Calculated properties

* NH₃* → NH₂* + H* on acac-precovered Ru(0001) (1.9 acac/nm²), 1.59 nm² cell, acac: acetylacetonate: RPBE//rev-vdW-DF2 (remark: not checked against measurements) reaction energy (each species adsorbed separately) 0.55 eV
* hydroxylated monoclinic HfO₂(1̄11) with 2.3 terminal and 2.3 bridging OH/nm², reaction O-H* + O-HfI3* → (O)2HfI2* + HI (later ligand exchange; following O-H* + HfI4 → O-HfI3* + HI; the grafted Hf is bonded to two O and one OH of the surface), 1.31 nm² surface cell: RPBE//r2SCAN+rVV10 (remark: not checked against measurements) reaction energy (to the separated products) 0.88 eV, reaction energy (to the separated products, at the best site found) 0.80 eV, reaction energy (to the adsorbed products, before desorption) 0.86 eV, desorption energy of the gaseous product 0.02 eV
* the reaction IrCp(CO)2* → IrCp(CO)* + CO* on Al/Ir-terminated IrAl(110): rev-vdW-DF2 (remark: this method puts whole depositions too far uphill) reaction energy (each species adsorbed separately) -0.61 eV
* Ta adatom formation via Ta(CH₃C(CH₂)(CH₃)N)* → Ta* + CH₃C(CH₂)(CH₃)N* on the Si-terminated (101̄2) face of TaSi₂: optB88-vdW//rev-vdW-DF2 (remark: this method puts whole depositions too far uphill) reaction energy (each species adsorbed separately) 0.37 eV
* the reaction NH* + O* → OH* + N* on Ni/Si-terminated NiSi(111): r2SCAN+rVV10//rev-vdW-DF2 (remark: not checked against measurements) reaction energy (each species adsorbed separately) 0.74 eV
* clean W(110), reaction AlMe2(OiPr) → AlC4H10O* + CH3* (AlMe2(OiPr) = isopropoxodimethylaluminium) at a full inhibitor layer of (dimethylamino)trimethylsilane (bound by SiMe3(NMe2) → SiC5H14N* + ½ H2; 2.0 per nm²), 1.48 nm² supercell: r2SCAN+rVV10 (remark: not checked against measurements; other bonds change too) reaction energy (from the separated reactants to the adsorbed products) -1.69 eV
* reaction TiCp2* → Ti(Cp)* + (Cp)* on Si-terminated C54-TiSi2(111): rev-vdW-DF2 (remark: this method puts whole depositions too far uphill; the surface itself rearranges) reaction energy (each species adsorbed separately) -0.81 eV
* AlHCl₂* → AlHCl* + Cl* on Rh(111): optB88-vdW//rev-vdW-DF2 (remark: this method puts whole depositions too far uphill; a bond is so stretched that an adsorbate may be little more than its pieces) reaction energy (each species adsorbed separately) -0.10 eV